* a-In-Sn-O (In:Sn = 5:1) containing an H_i defect: HISS (remark: a learned potential made the glass; not checked against measurements; leaves out levels buried in the valence band; some of its traps are shallow in r2SCAN, and may ionise in a larger cell) σ across sites of the filled Kohn–Sham defect level (charge -1), hydroxyl with a trapped electron pair 0.35 eV
* amorphous indium tin zinc oxide (In:Sn:Zn = 3:1:2 in atomic ratio) with interstitial hydrogen: HSE06 (relaxed in HSE06) (remark: a learned potential made the glass; not checked against measurements; leaves out levels buried in the valence band; some of its traps are shallow in r2SCAN, and may ionise in a larger cell) σ across sites of the filled Kohn–Sham defect level (charge -1), hydroxyl with a trapped electron pair 0.25 eV